Calculated properties

| crystal | symmetry | theory | remark | result |
|---|---|---|---|---|
| tetragonal K<sub>2</sub>HgSnSe<sub>4</sub> | I-42m, no. 121 | r²SCAN and r²SCAN+rVV10 | signs depend on the cell's orientation | electronic contribution to the electro-optic coefficient r63 2.58 pm/V; electronic contribution to the electro-optic coefficient r41 1.75 pm/V |
| γ-calcium metaphosphate | - | DFT (r2SCAN) | signs depend on the cell's orientation | electronic contribution to the electro-optic coefficient r23 -0.03 pm/V; electronic contribution to the electro-optic coefficient r53 0.06 pm/V; electronic contribution to the electro-optic coefficient r11 0.05 pm/V; electronic contribution to the electro-optic coefficient r42 -0.03 pm/V; electronic contribution to the electro-optic coefficient r21 -0.04 pm/V; electronic contribution to the electro-optic coefficient r51 -0.04 pm/V |
| monoclinic AgHgPS<sub>4</sub> | Pc, no. 7 | DFT (r2SCAN) | signs depend on the cell's orientation | electronic contribution to the electro-optic coefficient r11 -3.65 pm/V; electronic contribution to the electro-optic coefficient r23 -3.50 pm/V; electronic contribution to the electro-optic coefficient r31 1.89 pm/V; electronic contribution to the electro-optic coefficient r42 -3.32 pm/V; electronic contribution to the electro-optic coefficient r13 2.54 pm/V; electronic contribution to the electro-optic coefficient r53 1.86 pm/V |
| Mg3HgS4 | Pmn21 | DFT (r2SCAN) | signs depend on the cell's orientation | electronic contribution to the electro-optic coefficient r33 1.63 pm/V; electronic contribution to the electro-optic coefficient r13 -0.81 pm/V; electronic contribution to the electro-optic coefficient r51 -0.80 pm/V; electronic contribution to the electro-optic coefficient r23 -0.76 pm/V; electronic contribution to the electro-optic coefficient r42 -0.74 pm/V |